* rhombohedral La$_8$As$_4$PSe$_3$ (R$\bar{3}$m), neutral vacancy on the arsenic sublattice (VAs) (site 2 of 2), 32-atom cell: optB88-vdW density of states within about 0.4 eV of the Fermi level 0.489 states/eV per atom
* rutile vanadium dioxide (P4$_2$/mnm), scandium incorporated on the vanadium sublattice (Sc$_{\mathrm{V}}$), 1 in 8: HSEsol density of states within about 0.4 eV of the Fermi level 0.043 states/eV per atom, spin polarisation near the Fermi level 99.97 %, net spin moment of the cell 6 μB, largest spin moment on one atom 1.027 μB
* tetragonal Co$_4$TiGe$_6$ (I$\bar{4}$2m): r²SCAN+rVV10 density of states within about 0.4 eV of the Fermi level 0.529 states/eV per atom
* RuO2 (Pa-3), Se substituting for Ru, 6.25% Se: DFT-PBEsol density of states within about 0.4 eV of the Fermi level 0.515 states/eV per atom
* tetragonal germanium phosphide (I4mm), neutral vacancy on the germanium sublattice (VGe), 32-atom cell: optB88-vdW density of states within about 0.4 eV of the Fermi level 0.268 states/eV per atom
* Zr3Co3Zn2Hg (Amm2): WC density of states within about 0.4 eV of the Fermi level 0.820 states/eV per atom, spin polarisation near the Fermi level -2.01 %, largest spin moment on one atom 0.327 μB
* rhombohedral Al$_4$Rh$_3$ (R$\bar{3}$m), neutral vacancy on the rhodium sublattice (VRh) (11-fold site), 28-atom cell: DFT-HSE06 density of states within about 0.4 eV of the Fermi level 0.291 states/eV per atom
* hexagonal Ag$_2$Au (P$\bar{6}$2m), lithium incorporated on the gold sublattice (LiAu) (site 1 of 2), 1 in 9: DFT-r2SCAN density of states within about 0.4 eV of the Fermi level 0.257 states/eV per atom
* cubic IrFeV$_6$ (Pm$\bar{3}$), neutral iron-on-vanadium antisite (Fe$_{\mathrm{V}}$), 32-atom cell: DFT-r2SCAN (remark: doubtful) density of states within about 0.4 eV of the Fermi level 0.774 states/eV per atom, spin polarisation near the Fermi level 7.45 %, largest spin moment on one atom 2.288 μB
* monoclinic MoW$_2$N$_3$ (C2): DFT-r2SCAN density of states within about 0.4 eV of the Fermi level 0.530 states/eV per atom
* tetragonal InMg$_8$ (I4/mmm), neutral vacancy on the magnesium sublattice (VMg) (next to 1 In and 11 Mg), 27-atom cell: BLYP density of states within about 0.4 eV of the Fermi level 0.438 states/eV per atom
* Zn4In4Ga3Ge (P1): DFT-r2SCAN density of states within about 0.4 eV of the Fermi level 0.323 states/eV per atom
* tetragonal MoW$_2$Ta (P4mm), neutral tantalum-on-tungsten antisite (TaW) (8-fold site), 32-atom cell: MS0 density of states within about 0.4 eV of the Fermi level 0.442 states/eV per atom
* TaW2S5Se (Cm): DFT (LDA) density of states within about 0.4 eV of the Fermi level 0.369 states/eV per atom
* hexagonal In$_6$AuNiPt$_4$La$_6$ (P$\bar{6}$2m): r²SCAN+rVV10 density of states within about 0.4 eV of the Fermi level 0.618 states/eV per atom, energy of mixing from La3Pt2NiIn3 and La3Pt2AuIn3 in the P-62m structure -1.377 meV/atom
* MgSc4In3 (Pmma), Zr substituting for Sc (site 2 of 2), 1 in 16: HSE12s density of states within about 0.4 eV of the Fermi level 0.570 states/eV per atom
* Mg2MoPd9 (P4/mmm), Cd substituting for Mg, 1 in 8: optPBE-vdW density of states within about 0.4 eV of the Fermi level 0.788 states/eV per atom
* triclinic ordered HfS$_{0.25}$SeTe$_{0.75}$ (P1), neutral vacancy on the hafnium sublattice (VHf) (next to 2 S and 4 Se), 24-atom cell: rVV10 (remark: doubtful: it relaxed to a cell whose proportions differ from the given one's by over 8%) density of states within about 0.4 eV of the Fermi level 0.399 states/eV per atom
* monoclinic Ti$_3$NbO$_8$ (Cm), neutral vacancy on the titanium sublattice (VTi) (site 1 of 3), 36-atom cell: r²SCAN+D3(BJ)-ATM density of states within about 0.4 eV of the Fermi level 0.384 states/eV per atom
* SrFeGa4 (Pmma), Ge substituting for Ga (4-fold site), 1 in 16: HSE03 density of states within about 0.4 eV of the Fermi level 0.323 states/eV per atom, spin polarisation near the Fermi level -16.28 %, largest spin moment on one atom 2.580 μB
* tetragonal AlRh$_2$Sc$_3$ (P4/mmm), neutral rhodium-on-scandium antisite (RhSc) (next to 4 Al, 4 Rh and 6 Sc), 24-atom cell: TASK density of states within about 0.4 eV of the Fermi level 0.466 states/eV per atom
* TaPd2 (Immm), Mn substituting for Pd, 1 in 18: DFT-r2SCAN density of states within about 0.4 eV of the Fermi level 0.580 states/eV per atom, spin polarisation near the Fermi level -5.15 %, net spin moment of the cell 3.88 μB, largest spin moment on one atom 3.917 μB
* orthorhombic NiCu$_3$Co$_2$W$_2$ (Fmmm): AM05 density of states within about 0.4 eV of the Fermi level 1.226 states/eV per atom
* Cr3Si-type Nb$_3$Si, platinum incorporated on the silicon sublattice (PtSi), 1 in 8: r²SCAN+SOC density of states within about 0.4 eV of the Fermi level 0.924 states/eV per atom
* monoclinic La$_4$GeBiTe$_2$ (P2/m), indium incorporated on the bismuth sublattice (InBi), 1 in 4: HISS density of states within about 0.4 eV of the Fermi level 0.231 states/eV per atom
* tetragonal BiBa$_4$P (P4/mmm), neutral vacancy on the barium sublattice (VBa), 24-atom cell: DFT-r2SCAN density of states within about 0.4 eV of the Fermi level 0.572 states/eV per atom
* Ca6NiAs2 (P-62m): r²SCAN+rVV10 density of states within about 0.4 eV of the Fermi level 0.494 states/eV per atom
* HfVS2Se2, sheet: DFT-HSE06 density of states within about 0.4 eV of the Fermi level 0.091 states/eV per atom, spin polarisation near the Fermi level 36.77 %, largest spin moment on one atom 1.291 μB
* monoclinic Ni$_4$Co$_2$La$_3$ (C2/m), barium incorporated on the lanthanum sublattice (BaLa) (site 2 of 2), 1 in 9: GAM density of states within about 0.4 eV of the Fermi level 1.032 states/eV per atom
* tetragonal AuPdZr$_2$ (P4/mmm): DFT-HSE06 density of states within about 0.4 eV of the Fermi level 0.827 states/eV per atom
* tetragonal Os$_2$PO$_5$ (I4$_1$/amd): N12 density of states within about 0.4 eV of the Fermi level 0.125 states/eV per atom
* Co2Pt3Ni (P4/mmm): DFT-r2SCAN density of states within about 0.4 eV of the Fermi level 0.915 states/eV per atom, spin polarisation near the Fermi level -61.33 %, largest spin moment on one atom 2.121 μB